Calculated properties

At the HISS level, C on Si's site next to Hf on Si's site in β-Si3N4 (P63/m) (net spin 1 μB at charge +1 and 0 μB at charge 0, in a metastable form at charge +1) (remark: this method missed its lab check) shows an E(+1/0) - E_VBM of 0.66 eV and an E_CBM - E(+1/0) of 5.96 eV.

According to HSE, a Si substitutional on S in ordered ZnSe0.25S0.75 (P-43m, No. 215) (an ordered alloy) (remark: the host's gap may be too narrow) has an E(+4/+2) - E_VBM of 0.60 eV, an E_CBM - E(+4/+2) of 2.44 eV, an E(+2/0) - E_VBM of 0.78 eV, an E_CBM - E(+2/0) of 2.25 eV, an E(0/-1) - E_VBM of 1.75 eV and an E_CBM - E(0/-1) of 1.29 eV.

According to HSE, a Fe substitutional on Li in ferroelectric LiTaO3 (R3c, No. 161) (remark: less sure for a partly filled d or f shell; the host's gap is unsure; this method missed its lab check) has an E(+4/+2) - E_VBM of 0.82 eV, an E_CBM - E(+4/+2) of 4.61 eV, an E(+2/+1) - E_VBM of 3.11 eV, an E_CBM - E(+2/+1) of 2.31 eV, an E(+1/0) - E_VBM of 5.09 eV and an E_CBM - E(+1/0) of 0.34 eV.

According to HISS, the Sc–vacancy complex (Sc_Hf–V_O) in monoclinic HfO2 (P21/c, No. 14) (on the O site with 3 Hf neighbours at a mean 2.08 Å, net spin 0 μB at charge +1 and 1 μB at charge 0, in a metastable form at charge 0) (remark: this method missed its lab check) has an E(+1/0) - E_VBM of 4.72 eV and an E_CBM - E(+1/0) of 1.85 eV.

According to DD-r²SCAN, the Hf–Si complex (Hf_Al–Si_Al) in corundum (Al2O3) (in its lowest form at each charge) (remark: not checked against measurements) has an E(0/-2) - E_VBM of 8.73 eV, a ∂(ε(0/-2) − E_VBM)/∂P of 29 meV/GPa and a d[EC − ε(0/-2)]/dP of 21 meV/GPa.

According to r²SCAN, the Al–vacancy complex (Al_Ge–V_Ge) in Ge-I (in its lowest form at each charge) has an E(-2/-3) - E_VBM of 0.27 eV, a ∂(ε(-2/-3) − E_VBM)/∂P of 11 meV/GPa and a d[EC − ε(-2/-3)]/dP of 36 meV/GPa.

At the r²SCAN+rVV10 level, Ni on W's site beside a vacancy of Se in free-standing monolayer 2H-WSe2 (remark: such values missed their lab check) shows an E(-1/-2) - E_VBM of 2.13 eV, an E_CBM - E(-1/-2) of -0.42 eV and an ε(-1/-2) − E_vac of -3.22 eV.

According to DD-RSH-CAM, a Mg substitutional on Al in ordered Ga0.25Al0.75P (P-43m, No. 215) (an ordered alloy) (remark: not converged with the cell's size; this method missed its lab check) has an E(0/-1) - E_VBM of 0.14 eV and an E_CBM - E(0/-1) of 2.32 eV.

According to HISS, a Zn substitutional on Ti in anatase TiO2 (I41/amd, No. 141) (net spin 1 μB at charge +1 and 0 μB at charge 0) (remark: the same atoms are lower as another defect; this method missed its lab check) has an E(+1/0) - E_VBM of 1.50 eV and an E_CBM - E(+1/0) of 2.96 eV.

At the r²SCAN+rVV10 + SOC level, Hf-substitutional Zn in freestanding ML 1T-HfS2 (remark: such values missed their lab check) shows an E(+2/0) - E_VBM of -0.08 eV, an E_CBM - E(+2/0) of 1.64 eV, an ε(+2/0) − E_vac of -6.72 eV, an E(0/-2) - E_VBM of 0.68 eV, an E_CBM - E(0/-2) of 0.88 eV and an ε(0/-2) − E_vac of -5.96 eV.

According to HSE, a Ba substitutional on Y in YAl3N4 (Cm, No. 8) (an ordered alloy) (remark: the host's gap may be too narrow; not checked against measurements) has an E(+1/0) - E_VBM of 0.93 eV, an E_CBM - E(+1/0) of 2.80 eV, an E(0/-1) - E_VBM of 1.37 eV and an E_CBM - E(0/-1) of 2.36 eV.

According to HSE, an Au substitutional on Ge in cristobalite-like GeSe2 (I-42d, No. 122) (remark: spin-orbit coupling matters here, and is left out; less sure for a partly filled d or f shell; the host's gap may be too narrow) has an E(+2/+1) - E_VBM of 0.33 eV, an E_CBM - E(+2/+1) of 2.11 eV, an E(+1/-1) - E_VBM of 0.59 eV, an E_CBM - E(+1/-1) of 1.85 eV, an E(-1/-2) - E_VBM of 1.74 eV and an E_CBM - E(-1/-2) of 0.70 eV.

According to HSE, a C substitutional on O in MgO (Fm-3m, No. 225) (net spin 2 μB at charge 0 and 1 μB at charge -1) has an E(0/-1) - E_VBM of 3.73 eV and an E_CBM - E(0/-1) of 2.81 eV.

At the HSE level, the Be–vacancy complex (Be_Ga–V_As) in CuAu-I ordered In0.5Ga0.5As (P-4m2, No. 115) (an ordered alloy, in its lowest form at each charge) (remark: not checked against measurements) shows an E(+2/0) - E_VBM of 0.07 eV, a ∂(ε(+2/0) − E_VBM)/∂P of -108 meV/GPa and a d[EC − ε(+2/0)]/dP of 211 meV/GPa.

According to DD-r²SCAN, a Sb substitutional on Ga in zinc-blende GaAs (F-43m, No. 216) (in its lowest form at each charge) has an E(+1/0) - E_VBM of 1.09 eV, a ∂(ε(+1/0) − E_VBM)/∂P of 19 meV/GPa and a d[EC − ε(+1/0)]/dP of 95 meV/GPa.

According to HSE, a Rh substitutional on Zr in ordered Hf0.5Zr0.5O2 (Cmmm, No. 65) (remark: less sure for a partly filled d or f shell; a charge may not be stable; the host's gap may be too narrow) has an E(+2/+1) - E_VBM of 0.29 eV and an E_CBM - E(+2/+1) of 5.07 eV.

At the PBEsol on r²SCAN geometries level, In_i in amorphous HfO2 (mean over cells' lowest sites) (remark: not checked against measurements; a learned potential made the glass; charge or spin leaves the guest in some cells) shows an E(+1/0) - E_VBM of 3.35 eV.

At the r²SCAN+rVV10 level, N adatom on free-standing monolayer GaSe (remark: the same atoms are lower as another defect; such values missed their lab check) shows an E(+1/0) - E_VBM of -0.14 eV, an E_CBM - E(+1/0) of 2.73 eV, an ε(+1/0) − E_vac of -6.22 eV, an E(0/-1) - E_VBM of 1.69 eV, an E_CBM - E(0/-1) of 0.90 eV and an ε(0/-1) − E_vac of -4.39 eV.

At the G₀W₀@r²SCAN + r²SCAN relaxation energies level, Gd on Ce's site in ceria (CeO2) (Fm-3m) (remark: r2SCAN misplaces the host's 4f levels; the host's gap may be too narrow; the carriers probably lie mostly on the host's atoms; not converged with the cell's size; not checked against measurements) shows an E(+2/+1) - E_VBM of 0.47 eV.

According to HSE, the N–O complex (N_C–O_C) in 4H-SiC (on the hexagonal site of C and the hexagonal site of C, net spin 0 μB at charge +3 and 1 μB at charge +2) (remark: the pair isn't bound at some charges) has an E(+3/+2) - E_VBM of 1.66 eV and an E_CBM - E(+3/+2) of 1.48 eV.

At the HSE06 + a hydrogenic model with r²SCAN's band mass level, an I substitutional on Te in Bi3SbTe6 (R-3m, No. 166) (an ordered alloy, on the 3a site with 6 Bi neighbours at a mean 3.26 Å) (remark: spin-orbit coupling matters here, and is left out; this method missed its lab check) shows an E(+1/0) - E_VBM of 0.72 eV and an E_CBM - E(+1/0) of 0.00 eV.

At the dielectric-dependent range-separated hybrid r²SCAN level, an adatom of Al on the Se face of free-standing Janus 2H-MoSSe monolayer (remark: a charge is only barely stable; such values missed their lab check) shows an E(0/-1) - E_VBM of 2.56 eV, an E_CBM - E(0/-1) of 0.04 eV and an ε(0/-1) − E_vac of -3.78 eV.

According to HSE, an As substitutional on Ga in ordered Ga0.75Al0.25P (P-43m, No. 215) (an ordered alloy) has an E(+2/+1) - E_VBM of 0.84 eV, an E_CBM - E(+2/+1) of 1.44 eV, an E(+1/0) - E_VBM of 1.25 eV and an E_CBM - E(+1/0) of 1.03 eV.

According to HSE, a Sb substitutional on Se in ordered Mg0.125Zn0.875Se (F-43m, No. 216) (an ordered alloy, on the 16e site with 4 Zn neighbours at a mean 2.47 Å) (remark: a charge may not be stable; the host's gap may be too narrow; not checked against measurements) has an E(+2/+1) - E_VBM of 0.15 eV and an E_CBM - E(+2/+1) of 2.34 eV.